hydroxylated monoclinic HfO2(-111), with 2.3 terminal OH, 2.3 bridging OH and 2.3 H2O per nm², Hf atom (bonded to 4 N, and to O of the surface) of intact adsorbed Hf(NEtMe)4, coverage 0.76 per nm²
functional: HSE06 ΔSCF on r2SCAN+rVV10 geometries
remark: not checked against measurements; at best metastable, as a reacted form is lower; a bond of the surface opens; less sure for a transition metal in a compound
core-level Hf 4f7/2 binding-energy shift (relative to Hf bonded to 4 N in gaseous Hf(NEtMe)4): 0.07 eV